Simulation summary

## interstitial H near the Si(111)/SiO2 interface, 0.1 Å into the amorphous SiO2 from interface 1, bonded to 2 Si at charge +1, bonded to 1 Si at charge -1
r2SCAN meta-GGA results
remark: one site in one model; a metastable level in HSE06; its rebonding leaves an atom further out short of a bond; the same calculation in HSE06 missed its lab check
E_t − E_v (0/-1), Si: 0.31 eV